Simulation summary

Co substituting for Ru at the Σ5 (210)[001] symmetric tilt grain boundary in CsCl-type RuAl, 2.51 solute atoms per nm² by r2SCAN + Landauer transport (remark: this method missed its lab check on pure metals' clean boundaries; the functionals differ widely on the added resistance; what a magnetic solute adds depends strongly on the functional; may not be converged; its magnetic state is unsure) -> spin-up channel area-specific resistance 4.61 fΩ m², spin-down channel area-specific resistance 4.04 fΩ m²
Ti-decorated Σ5(001) twist GB in fcc-Cu, replacing Cu, 3.13 solute atoms per nm² by r2SCAN + Landauer transport (remark: this method missed its lab check on pure metals' clean boundaries; what a magnetic solute adds depends strongly on the functional; the functionals differ on the solute's moment; may not be converged) -> spin-up channel area-specific resistance 1.90 fΩ m², spin-down channel area-specific resistance 0.994 fΩ m²